Simulation summary

- Pt<sub>6</sub>CrAs in No. 123: DFT-PBEsol D<sub>calc</sub> 18.03 g/cm³, average nearest-neighbour interatomic distance 2.733 Å, length of lattice vector a 3.884 Å, unit-cell parameter c 7.921 Å, avg. NN distance at the As site (12 neighbors) 2.794 Å
- Pt<sub>4</sub>Zr<sub>2</sub>HfAs<sub>4</sub> in No. 6: DFT-r2SCAN D<sub>calc</sub> 11.95 g/cm³, average nearest-neighbour interatomic distance 2.554 Å, length of lattice vector a 6.642 Å, cell length b 3.950 Å, unit-cell parameter c 7.632 Å, lattice angle β of the conventional cell 90.45 °